Computed values

formula, space group, theory, result
HgAl2O(BO3)2, R32, r2SCAN with spin-orbit coupling, VBM spin splitting (r2SCAN) 4 meV; Rashba spin-orbit coupling strength at the top of the valence band in r2SCAN 0.09 eV Å; conduction-band-edge spin splitting calculated with r²SCAN 0.000 meV; Rashba parameter at the conduction band minimum (r2SCAN) 0.00 eV Å; valley splitting Δv of the valence band edge at the r²SCAN level 0.000 meV
monoclinic NpLi5O6, C2/m, r2SCAN with spin-orbit coupling, VBM spin splitting (r2SCAN) 0.000 meV; Rashba spin-orbit coupling strength at the top of the valence band in r2SCAN 0.00 eV Å; conduction-band-edge spin splitting calculated with r²SCAN 0.000 meV; Rashba parameter at the conduction band minimum (r2SCAN) 0.00 eV Å; valley splitting Δv of the valence band edge at the r²SCAN level 0.000 meV
SbOCl, P21/c, r2SCAN with spin-orbit coupling, VBM spin splitting (r2SCAN) 0.000 meV; Rashba spin-orbit coupling strength at the top of the valence band in r2SCAN 0.00 eV Å; conduction-band-edge spin splitting calculated with r²SCAN 0.000 meV; Rashba parameter at the conduction band minimum (r2SCAN) 0.00 eV Å; valley splitting Δv of the valence band edge at the r²SCAN level 0.000 meV
tetragonal TlBiAs2O8, I-4, r2SCAN with spin-orbit coupling, VBM spin splitting (r2SCAN) 2 meV; conduction-band-edge spin splitting calculated with r²SCAN 0.000 meV; Rashba parameter at the conduction band minimum (r2SCAN) 0.00 eV Å; valley splitting Δv of the valence band edge at the r²SCAN level 2 meV
tetragonal GaCdTlS4, I-4, r2SCAN with spin-orbit coupling, VBM spin splitting (r2SCAN) 1 meV; Rashba spin-orbit coupling strength at the top of the valence band in r2SCAN 0.09 eV Å; conduction-band-edge spin splitting calculated with r²SCAN 0.000 meV; Rashba parameter at the conduction band minimum (r2SCAN) 0.03 eV Å; valley splitting Δv of the valence band edge at the r²SCAN level 0.000 meV
tetragonal PbKOF, P4/nmm, r2SCAN with spin-orbit coupling, VBM spin splitting (r2SCAN) 0.000 meV; Rashba spin-orbit coupling strength at the top of the valence band in r2SCAN 0.00 eV Å; conduction-band-edge spin splitting calculated with r²SCAN 0.000 meV; Rashba parameter at the conduction band minimum (r2SCAN) 0.00 eV Å; valley splitting Δv of the valence band edge at the r²SCAN level 0.000 meV
monoclinic SnBeI4, Cm, r2SCAN with spin-orbit coupling, VBM spin splitting (r2SCAN) 99 meV; Rashba spin-orbit coupling strength at the top of the valence band in r2SCAN 0.55 eV Å; fraction of the valence-band-edge spin texture along a single axis (r2SCAN) 52 %; overall weight of one spin axis in the VB-edge spin texture with the r2SCAN meta-GGA 50 %; conduction-band-edge spin splitting calculated with r²SCAN 185 meV
orthorhombic BeCd4Te5, Imm2, r2SCAN with spin-orbit coupling, VBM spin splitting (r2SCAN) 2 meV; Rashba spin-orbit coupling strength at the top of the valence band in r2SCAN 0.28 eV Å; fraction of the valence-band-edge spin texture along a single axis (r2SCAN) 95 %; overall weight of one spin axis in the VB-edge spin texture with the r2SCAN meta-GGA 92 %; conduction-band-edge spin splitting calculated with r²SCAN 0.000 meV
InOCl, Pmmn, r2SCAN with spin-orbit coupling, VBM spin splitting (r2SCAN) 0.000 meV; Rashba spin-orbit coupling strength at the top of the valence band in r2SCAN 0.00 eV Å; conduction-band-edge spin splitting calculated with r²SCAN 0.000 meV; Rashba parameter at the conduction band minimum (r2SCAN) 0.00 eV Å; valley splitting Δv of the valence band edge at the r²SCAN level 0.000 meV
tetragonal Al2CdTe4, I-42m, r2SCAN with spin-orbit coupling, VBM spin splitting (r2SCAN) 0.000 meV; Rashba spin-orbit coupling strength at the top of the valence band in r2SCAN 0.01 eV Å; conduction-band-edge spin splitting calculated with r²SCAN 4 meV; Rashba parameter at the conduction band minimum (r2SCAN) 0.29 eV Å; fraction of the CBM spin texture along a single axis (r2SCAN) 50 %
Pb2MgTeO6, Fm-3m, r2SCAN with spin-orbit coupling, VBM spin splitting (r2SCAN) 0.000 meV; Rashba spin-orbit coupling strength at the top of the valence band in r2SCAN 0.00 eV Å; conduction-band-edge spin splitting calculated with r²SCAN 0.000 meV; Rashba parameter at the conduction band minimum (r2SCAN) 0.00 eV Å; valley splitting Δv of the valence band edge at the r²SCAN level 0.000 meV
rhombohedral HfPbO3, R3c, r2SCAN with spin-orbit coupling, VBM spin splitting (r2SCAN) 10 meV; Rashba spin-orbit coupling strength at the top of the valence band in r2SCAN 0.25 eV Å; fraction of the valence-band-edge spin texture along a single axis (r2SCAN) 85 %; overall weight of one spin axis in the VB-edge spin texture with the r2SCAN meta-GGA 50 %; conduction-band-edge spin splitting calculated with r²SCAN 15 meV
orthorhombic CdBiO2I, Amm2, r2SCAN with spin-orbit coupling, VBM spin splitting (r2SCAN) 23 meV; Rashba spin-orbit coupling strength at the top of the valence band in r2SCAN 0.24 eV Å; fraction of the valence-band-edge spin texture along a single axis (r2SCAN) 80 %; overall weight of one spin axis in the VB-edge spin texture with the r2SCAN meta-GGA 79 %; conduction-band-edge spin splitting calculated with r²SCAN 106 meV